First-principles data

| formula | symmetry | case | functional | remark | result |
|---|---|---|---|---|---|
| indium phosphide | - | N at the P position adjacent to Be at the In position, most stable geometry for each charge state | DD-r²SCAN | the pair may not be bound | charge-state transition level (+2/-1) referenced to the VBM 0.06 eV; pressure coefficient of the energy separation from the VBM up to the (+2/-1) level -135 meV/GPa; pressure coefficient of E<sub>C</sub> − ε(+2/-1) 223 meV/GPa |
| InAl3P4 | P-43m | interstitial W, an ordered alloy | G₀W₀@r²SCAN + r²SCAN relaxation energies | a lower state may be missing; spin-orbit coupling matters here, and is left out; less sure for a partly filled d or f shell; the host's gap may be too narrow; not converged with the cell's size; not checked against measurements | charge-state transition level (+1/0) referenced to the VBM 1.43 eV |
| α-aluminum oxide | R-3c | Na at the Al position, spin magnetic moments of 2 and 1 μB in charge states 0 and -1, respectively | r²SCAN | less sure for a partly filled level; this method missed its lab check | charge-state transition level (0/-1) referenced to the VBM 0.57 eV; charge-state transition level (0/-1) under the CBM 6.58 eV |
| wurtzite cadmium sulphide | P6<sub>3</sub>mc | interstitial Ag | HSE06 + a hydrogenic model with r²SCAN's band mass | a lower state may be missing; less sure for a partly filled d or f shell; this method missed its lab check | charge-state transition level (+1/0) referenced to the VBM 2.20 eV; charge-state transition level (+1/0) under the CBM 0.03 eV |
| A-lanthana | - | C at the La position, spin magnetic moments of 1 and 0 μB in charge states -4 and -5, respectively | HSE | the same atoms are lower as another defect; an unsure charge correction | charge-state transition level (-4/-5) referenced to the VBM 4.36 eV; charge-state transition level (-4/-5) under the CBM 0.88 eV |
| rutile TiO2 | P42/mnm | Sr on Ti's site | HSE | the host's gap is unsure | charge-state transition level (0/-2) referenced to the VBM 1.04 eV; charge-state transition level (0/-2) under the CBM 2.37 eV |
| CuAu-I Ga<sub>0.5</sub>Al<sub>0.5</sub>As | - | Nb at the Ga position, alloy with an ordered atomic arrangement | r²SCAN with HSE06 band edges | less sure for a partly filled d or f shell; a charge may not be stable | charge-state transition level (+2/+1) referenced to the VBM 0.10 eV; charge-state transition level (+2/+1) under the CBM 1.75 eV |
| an extra Rh atom in amorphous Sc2O3 | - | mean over cells' lowest sites | PBEsol on r²SCAN geometries | not checked against measurements; a learned potential made the glass | charge-state transition level (+3/+2) referenced to the VBM 1.41 eV; charge-state transition level (+2/+1) referenced to the VBM 1.49 eV; charge-state transition level (+1/-1) referenced to the VBM 2.49 eV |